PdLi₂ [R3m, #160]
functional: PBE
mean density of states in a window of roughly ±0.2 eV centred on EF: 0.330 states/eV per atom
mean magnitude of the group velocity on the Fermi surface: 7.779 10⁵ m/s

ZrCrN2 [R-3m]
functional: MACE-MPA-0 (machine-learned potential)
ΔHf: -1.00 eV per atom

ReMoS2Se2, sheet, +1.5% biaxial strain in its plane
functional: PBE
mean density of states in a window of roughly ±0.2 eV centred on EF: 0.578 states/eV per atom
energy relative to the unstrained structure: 3.674 meV/atom
mean in-plane stress (σxx + σyy)/2 (negative in compression): 1.285 N/m

Ga₄InP₅ [R3m, #160]
functional: PBE0
calculated electronic band gap: 2.70 eV